Calculated properties

At the r2SCAN+rVV10 level, wurtzite BeO containing 8.33 at.% magnesium relative to total cations (0 GPa, Be₄₄Mg₄O₄₈ quasirandom supercell, single configuration) (remark: not checked against measurements) shows a longitudinal wave velocity along the c axis at constant electric displacement of 11.83 km/s. According to r2SCAN, wurtzite ZnO with 4.17% Na and 4.17% In on the cation sublattice (0 GPa, Zn₄₄Na₂In₂O₄₈ quasirandom supercell, single configuration) (remark: not checked against measurements) has a longitudinal wave velocity along the c axis at constant electric displacement of 6.24 km/s. According to HSE06, wurtzite AlN containing 33.3 at.% erbium relative to total cations (0 GPa, Al₃₂Er₁₆N₄₈ quasirandom supercell, single configuration) has a longitudinal wave velocity along the c axis at constant electric displacement of 6.74 km/s. At the r2SCAN level, wz-AlN with B on 16.7% of all cation sites, added plane by plane to adjacent (0001) layers (Al₄₀B₈N₄₈ supercell, zero stress) shows a longitudinal wave velocity along the c axis at constant electric displacement of 11.54 km/s.